* tetragonal caesium superoxide: WC resistivity times mean free path, ρλ (in the basal plane) 21.17 10⁻¹⁶ Ω m², resistivity times mean free path, ρλ (along c) 7.836 10⁻¹⁶ Ω m²
* hexagonal Sc2Ni2GeSi (P-6m2): DFT (PBEsol) elastic constant C44 78.64 GPa, Poisson's ratio (Hill average) 0.258, longitudinal speed of sound in a polycrystal 6.366 km/s, transverse speed of sound in a polycrystal 3.634 km/s, elastic Debye temperature 489.5 K
* LaLuCu2O2S2 (P4mm): DFT (PBEsol) bulk modulus 99 GPa
* SnGeS2 (Cm): vdW-DF-cx (remark: doubtful: the reference from which the result counts may be unsound) formation energy -0.54 eV per atom
* tetragonal TiIrCoGe (I-4m2): DFT (r2SCAN) lowest optical phonon at the zone centre (negative if imaginary) 119.6 cm⁻¹
* cubic Ca4Fe (Pm-3m), in the unit cell of Ca4Pt: DFT (PBEsol) magnetic moment 0.38 μB per atom
* chalcopyrite CdSnSb2, +1.2% (100) biaxial strain: DFT (PBEsol) calculated band gap 0.00 eV
* trigonal Hf2SnS2Se4 (P3m1): rVV10 bulk modulus 36 GPa
* trigonal Ga4P3As (P3m1), +1% (11-20) biaxial strain: DFT (PBEsol) (remark: doubtful) mean electronic relative permittivity 11.09, long-wavelength refractive index (mean over directions) 3.330
* monoclinic Tl2ZrCl4IBr (Cm): DFT (r2SCAN) volume 32.2 Å³ per atom
* tetragonal MnCu (P4/mmm), in the unit cell of MnPd: PBEsol+SOC magnetic moment 0.00 μB per atom
* orthorhombic Ca3SiF2 (Cmcm): DFT (r2SCAN) (remark: doubtful) hole mass (harmonic mean over directions) 0.517 m_e
* triclinic In2GaAlSbP3 (P1): PBEsol+D3(BJ) calculated band gap 0.69 eV
* tetragonal Hf4Al (I4/m): r2SCAN+D3(BJ) density of states within about 0.2 eV of the Fermi level 1.100 states/eV per atom
* orthorhombic AlCu3 (Cmmm), in the unit cell of NiCu3: hybrid DFT (HSE06) calculated band gap 0.00 eV
* tetragonal Ni2PdZn3 (P4/mmm): DFT (PBEsol) (remark: without LO-TO splitting) highest zone-center phonon 242 cm⁻¹